First-principles data

At the PBEsol+D3(BJ) level, In<sub>3</sub>CuSb<sub>2</sub>S<sub>2</sub> (P-4m2, tetragonal) shows a formation energy of -0.20 eV/atom.